Formula; Functional; Remark; Reaction barrier measured from the adsorbed reactant [eV]; E_TS relative to the gas-phase reactant [eV]
bond scission of adsorbed HCHO that gives HCO* and H* on iridium (111); rev-vdW-DF2; "this method missed its lab check; the saddle is mainly another motion than the bond's breaking"; 0.18; -0.89